Calculated properties

Task: estimate the LDA result for Fe2PtAlC in P4/mmm (remark: doubtful).
Answer: atomic volume 11.1 A^3/atom